Calculated properties

| Compound | System | Theory | Remark | Result |
|---|---|---|---|---|
| amorphous In-Zn oxide (In:Zn = 1:3) | Zn atom (bonded to 4 O at 1.90 to 2.13 Å), defect-free, quenched sample 5 | HSE06 on r2SCAN geometries | such values missed their lab check; a learned potential made the glass | quadrupole coupling C_Q of ⁶⁷Zn 26.2 MHz |
| a-InZnO (In:Zn = 1:5) | Zn atom (neighbours O at 1.87, 1.96, 2.04, 2.07 and 2.45 Å; nearest metal Zn at 2.74 Å; 3.59 Å from the defect) at interstitial H (charge +1; as a hydroxyl; nearest metals Zn at 2.2 Å, Zn at 2.3 Å, Zn at 2.4 Å, Zn at 2.5 Å and Zn at 2.6 Å) | HSE06 on r2SCAN geometries | such values missed their lab check; a learned potential made the glass | quadrupole coupling C_Q of ⁶⁷Zn -29.0 MHz; field-gradient asymmetry η 0.12 |
| amorphous In-Ga-Zn-O (In:Ga:Zn = 2:1:3) | Zn atom (bonded to 4 O; 3.95 Å from the defect) at interstitial H (charge -1; as H on metal; nearest metals Zn at 1.7 Å, Ga at 1.8 Å, In at 2.6 Å, Ga at 3.0 Å and Zn at 3.0 Å) | HSE06 on r2SCAN geometries | such values missed their lab check; a learned potential made the glass; usually not the lowest form at this charge | quadrupole coupling C_Q of ⁶⁷Zn 28.6 MHz |
| a-GaZnO (Ga:Zn = 1:2) | Zn atom (bonded to 4 O; 3.26 Å from the defect) at an O vacancy holding two H (charge 0; as two H on metals; the missing O was bonded to 1 Ga and 3 Zn; nearest metals Ga at 1.8 Å, Zn at 2.1 Å, Zn at 2.2 Å, Zn at 3.1 Å and Zn at 3.2 Å) | HSE06 on r2SCAN geometries | such values missed their lab check; a learned potential made the glass; includes a lasting rearrangement of the glass | quadrupole coupling C_Q of ⁶⁷Zn 24.6 MHz |
| a-GaZnO (Ga:Zn = 1:5) | Zn atom (bonded to 5 O at 2.00 to 2.21 Å), undefected host, quenched structure no. 3 | DFT-r2SCAN | such values missed their lab check; a learned potential made the glass | quadrupole coupling C_Q of ⁶⁷Zn 16.1 MHz; field-gradient asymmetry η 0.70 |
| amorphous In-Ga-Zn-O (In:Ga:Zn = 5:1:6) | Zn atom (bonded to 4 O at 1.88 to 2.03 Å), undefected host, quenched structure no. 6 | HSE06 on r2SCAN geometries | such values missed their lab check; a learned potential made the glass | quadrupole coupling C_Q of ⁶⁷Zn -23.6 MHz |
| amorphous In-Ga-Zn-O (In:Ga:Zn = 3:2:1) | Zn atom (bonded to 4 O at 1.93 to 1.98 Å), undefected host, quenched structure no. 6 | HSE06 on r2SCAN geometries | such values missed their lab check; a learned potential made the glass | quadrupole coupling C_Q of ⁶⁷Zn -14.0 MHz |
| a-InZnO (In:Zn = 1:1) | Zn atom (bonded to 4 O at 1.92 to 2.09 Å), undefected host, quenched structure no. 7 | HSE06 on r2SCAN geometries | such values missed their lab check; a learned potential made the glass; the sign means little, as η is near 1 | quadrupole coupling C_Q of ⁶⁷Zn -23.4 MHz |
| amorphous In-Ga-Zn-O (In:Ga:Zn = 1:1:4) | Zn atom (bonded to 3 O; to 4 O without the defect; 1.79 Å from the defect) at an O vacancy holding one H (charge -1; as H on metal; the missing O was bonded to 1 In and 2 Zn; nearest metals Zn at 1.6 Å, Zn at 1.8 Å, In at 1.8 Å, In at 2.8 Å and Zn at 2.8 Å) | LAK on r2SCAN geometries | such values missed their lab check; a learned potential made the glass; metals trap two of the electrons, and in HSE06 such forms are almost never as stable as charge +1 | quadrupole coupling C_Q of ⁶⁷Zn 15.9 MHz |
| amorphous In-Ga-Zn-O (In:Ga:Zn = 2:1:2) | Zn atom (bonded to 4 O; 3.29 Å from the defect) at an O vacancy holding one H (charge +1; as H on metal; the missing O was bonded to 2 Ga and 1 Zn; nearest metals Ga at 1.7 Å, Zn at 2.1 Å, Ga at 2.8 Å, Zn at 2.9 Å and In at 3.4 Å) | HSE06 on r2SCAN geometries | such values missed their lab check; a learned potential made the glass; includes a lasting rearrangement of the glass | quadrupole coupling C_Q of ⁶⁷Zn 28.3 MHz |
| amorphous In-Ga-Zn-O (In:Ga:Zn = 4:1:1) | Zn atom (bonded to 4 O; 3.93 Å from the defect) at interstitial H (charge +1; as a hydroxyl; nearest metals In at 2.5 Å, In at 2.5 Å, In at 2.8 Å, In at 3.0 Å and In at 3.3 Å) | LAK on r2SCAN geometries | such values missed their lab check; a learned potential made the glass | quadrupole coupling C_Q of ⁶⁷Zn 24.8 MHz |
| a-InZnO (In:Zn = 1:2) | Zn atom (bonded to 4 O; 2.87 Å from the defect) at an O vacancy (charge +2; the missing O was bonded to 1 In and 3 Zn; nearest metals Zn at 2.5 Å, In at 2.8 Å, Zn at 2.9 Å, Zn at 3.0 Å and Zn at 3.1 Å) | LAK on r2SCAN geometries | such values missed their lab check; a learned potential made the glass | quadrupole coupling C_Q of ⁶⁷Zn 32.5 MHz |
| a-InZnO (In:Zn = 5:1) | Zn atom (bonded to 4 O; 3.06 Å from the defect) at an O vacancy holding one H (charge +1; as H on metal; the missing O was bonded to 3 In; nearest metals In at 2.1 Å, In at 2.3 Å, In at 2.4 Å, Zn at 3.1 Å and In at 3.8 Å) | LAK on r2SCAN geometries | such values missed their lab check; a learned potential made the glass | quadrupole coupling C_Q of ⁶⁷Zn -20.8 MHz |
| a-GaZnO (Ga:Zn = 5:1) | Zn atom (bonded to 4 O; to 6 O without the defect; 2.75 Å from the defect) at an O vacancy holding one H (charge +1; as H on metal; the missing O was bonded to 3 Ga and 1 Zn; nearest metals Ga at 1.7 Å, Ga at 2.1 Å, Ga at 2.3 Å, Zn at 2.8 Å and Ga at 3.5 Å) | LAK on r2SCAN geometries | such values missed their lab check; a learned potential made the glass | quadrupole coupling C_Q of ⁶⁷Zn 28.9 MHz |
| a-GaZnO (Ga:Zn = 2:1) | Zn atom (bonded to 4 O; 3.74 Å from the defect) at an O vacancy holding two H (charge 0; as two H on metals; the missing O was bonded to 2 Ga and 2 Zn; nearest metals Zn at 1.7 Å, Ga at 2.0 Å, Ga at 2.2 Å, Zn at 2.4 Å and Zn at 3.5 Å) | LAK on r2SCAN geometries | such values missed their lab check; a learned potential made the glass; the sign means little, as η is near 1 | quadrupole coupling C_Q of ⁶⁷Zn 17.3 MHz |
| a-InGaZnO4 | Zn atom (bonded to 5 O; 3.92 Å from the defect) at an O vacancy with one H 2.7 Å away (charge -1; as H on metal; the missing O was bonded to 1 In and 3 Zn; the metals nearest to the vacant site are In at 1.4 Å, Zn at 2.2 Å, Zn at 2.4 Å, Zn at 3.0 Å and In at 3.2 Å) | HSE06 on r2SCAN geometries | such values missed their lab check; a learned potential made the glass; metals trap two of the electrons, and in HSE06 such forms are almost never as stable as charge +1; includes a lasting rearrangement of the glass | quadrupole coupling C_Q of ⁶⁷Zn 26.3 MHz |
| a-InZnO (In:Zn = 2:1) | Zn atom (with a share of the trapped electrons; neighbours O at 1.89, 1.90 and 2.01 Å; nearest metal In at 2.73 Å; 2.32 Å from the defect) at interstitial H (charge -1; as a hydroxyl; nearest metals Zn at 2.3 Å, Zn at 2.4 Å, Zn at 2.7 Å, In at 2.7 Å and In at 3.0 Å) | DFT-r2SCAN | such values missed their lab check; a learned potential made the glass; it may ionize in a larger cell; metals trap two of the electrons, and in HSE06 such forms are almost never as stable as charge +1 | quadrupole coupling C_Q of ⁶⁷Zn -30.4 MHz; field-gradient asymmetry η 0.88 |
| amorphous In-Ga-Zn-O (In:Ga:Zn = 3:1:1) | Zn atom (bonded to 4 O at 1.91 to 2.09 Å), undefected host, quenched structure no. 8 | HSE06 on r2SCAN geometries | such values missed their lab check; a learned potential made the glass | quadrupole coupling C_Q of ⁶⁷Zn 29.6 MHz |
| amorphous In-Ga-Zn-O (In:Ga:Zn = 1:3:2) | Zn atom (bonded to 4 O; 2.58 Å from the defect) at interstitial H (charge -1; as a hydroxyl; nearest metals Zn at 2.6 Å, Zn at 2.7 Å, Ga at 2.7 Å, In at 2.8 Å and Ga at 2.9 Å) | LAK on r2SCAN geometries | such values missed their lab check; a learned potential made the glass; metals trap two of the electrons, and in HSE06 such forms are almost never as stable as charge +1 | quadrupole coupling C_Q of ⁶⁷Zn 29.9 MHz |
| a-GaZnO (Ga:Zn = 1:1) | Zn atom (bonded to 4 O at 1.92 to 2.07 Å) (the higher in coupling of 2 such), undefected host, quenched structure no. 6 | HSE06 on r2SCAN geometries | such values missed their lab check; a learned potential made the glass | quadrupole coupling C_Q of ⁶⁷Zn 23.3 MHz |
| amorphous In-Ga-Zn oxide (In:Ga:Zn = 2:1:1) | Zn atom (bonded to 4 O; 3.95 Å from the defect) at an O vacancy with one H 3.7 Å away (charge -1; as H on metal; the missing O was bonded to 1 In, 1 Ga and 1 Zn; the metals nearest to the vacant site are In at 2.2 Å, In at 2.6 Å, Ga at 3.3 Å, Zn at 3.6 Å and Ga at 3.8 Å) | HSE06 on r2SCAN geometries | such values missed their lab check; a learned potential made the glass; it may ionize in a larger cell; metals trap two of the electrons, and in HSE06 such forms are almost never as stable as charge +1; includes a lasting rearrangement of the glass | quadrupole coupling C_Q of ⁶⁷Zn 28.7 MHz |
| amorphous In-Ga-Zn-O (In:Ga:Zn = 1:3:6) | Zn atom (bonded to 4 O; 3.91 Å from the defect) at interstitial H (charge -1; as H on metal; nearest metals Zn at 1.7 Å, Zn at 1.8 Å, Zn at 1.9 Å, Zn at 2.4 Å and Ga at 3.1 Å) | DFT-r2SCAN | such values missed their lab check; a learned potential made the glass; usually not the lowest form at this charge; includes a lasting rearrangement of the glass | quadrupole coupling C_Q of ⁶⁷Zn -17.2 MHz; field-gradient asymmetry η 0.78 |
| amorphous In-Ga-Zn-O (In:Ga:Zn = 1:4:1) | Zn atom (bonded to 5 O; 2.54 Å from the defect) at interstitial H (charge +1; as a hydroxyl; nearest metals Zn at 2.5 Å, Ga at 2.6 Å, In at 2.6 Å, Ga at 2.8 Å and Ga at 2.8 Å) | LAK on r2SCAN geometries | such values missed their lab check; a learned potential made the glass; includes a lasting rearrangement of the glass | quadrupole coupling C_Q of ⁶⁷Zn 15.6 MHz |